First-principles data

## amorphous InGaZnO4, O atom (bonded to 2 Ga and 1 Zn; 3.50 Å from the defect) at an O vacancy holding two H (charge 0; as two H on metals; the missing O was bonded to 2 Ga and 1 Zn; nearest metals Ga at 1.9 Å, Zn at 2.1 Å, Ga at 2.5 Å, Ga at 3.1 Å and Zn at 3.4 Å)
r2SCAN results
remark: not checked against measurements; a learned potential made the glass; with the core hole its sign may differ
O 1s binding energy shift without final-state effects, relative to the O average in the defect-free film: -0.01 eV
initial-state O 1s core-level binding energy shift relative to the same atom in the defect-free structure: 0.08 eV